Computed values

crystal & system & method & remark & mean energy of the minority-spin Ta d level in the conduction band (above the valence band edge) [eV] & bottom of the minority-spin Ta d level in the conduction band (above the valence band edge) [eV] & top of the minority-spin Ta d level in the conduction band (above the valence band edge) [eV] & filling of the minority-spin Ta d level in the conduction band [%] & share on Ta of the minority-spin Ta d level in the conduction band [%] \\
\hline
α-Ga2O3 (R-3c) doped with Ta on 6.25% of the Ga sites (2.6×10²¹ cm⁻³) & periodic neutral impurities, r2SCAN lattice of the undoped host, spin-orbit coupling neglected & HSE06 on r2SCAN geometries & not checked against measurements; dopant states pin the Fermi level, so the carrier count is an estimate & 7.96 & 7.51 & 8.44 & 0.0 & 53 \\